First-principles data

Calculations on BaAlIn2Ge (Imm2) with HSE12s yield a density of states within about 0.2 eV of the Fermi energy of 0.286 states/eV per atom.

With r²SCAN+rVV10+SOC, we obtain for SrZn₅ (P6/mmm) (with the lattice vectors of SrPt₅) a density of states within about 0.2 eV of the Fermi energy of 0.340 states/eV per atom.

Calculations on YTiAl₄ (F4̄3m) with WC yield a density of states within about 0.2 eV of the Fermi energy of 0.484 states/eV per atom.

With LDA, we obtain for Ru₂CoAl₃ (P4/mmm) a density of states within about 0.2 eV of the Fermi energy of 0.677 states/eV per atom.